Task: estimate the Boltzmann equation in r²SCAN, with Ge's mass set to 232 result for Ge2ON2 (space group Cmc21) (temperature: 300, mass of: Ge, mass: 232.0).
Answer: coherence fraction κC/(κP + κC) at 300 K from r2SCAN BTE calculations with one element's mass modified 0.0 %, four-phonon scattering fraction for heat-carrying modes at 300 K from the Boltzmann transport equation with r2SCAN and an altered atomic mass for one element 6 % and Λ50 at 300 K (phonon BTE, r2SCAN, mass of one element changed) 351.6 nm

Q: What does Boltzmann equation in r²SCAN, with Tl's mass set to 114.8 give for K2Na3TlO4 (space group Pmc21) (temperature: 300, mass of: Tl, mass: 114.8)?
A: The coherence fraction κC/(κP + κC) at 300 K from r2SCAN BTE calculations with one element's mass modified is 41 %, the four-phonon scattering fraction for heat-carrying modes at 300 K from the Boltzmann transport equation with r2SCAN and an altered atomic mass for one element is 12 % and the Λ50 at 300 K (phonon BTE, r2SCAN, mass of one element changed) is 13.0 nm.

Q: What does Boltzmann equation in r²SCAN, with O's mass set to 48 give for ZnRh2O4 (space group Fd-3m) (temperature: 300, mass of: O, mass: 48.0)?
A: The coherence fraction κC/(κP + κC) at 300 K from r2SCAN BTE calculations with one element's mass modified is 2 %, the four-phonon scattering fraction for heat-carrying modes at 300 K from the Boltzmann transport equation with r2SCAN and an altered atomic mass for one element is 4 % and the Λ50 at 300 K (phonon BTE, r2SCAN, mass of one element changed) is 121.0 nm.

Task: estimate the Boltzmann equation in r²SCAN, with Te's mass set to 16 result for K₂ZnTe₂ (space group No. 72) (temperature: 300, mass of: Te, mass: 16.0).
Answer: coherence fraction κC/(κP + κC) at 300 K from r2SCAN BTE calculations with one element's mass modified 8 %, four-phonon scattering fraction for heat-carrying modes at 300 K from the Boltzmann transport equation with r2SCAN and an altered atomic mass for one element 11 % and Λ50 at 300 K (phonon BTE, r2SCAN, mass of one element changed) 24.5 nm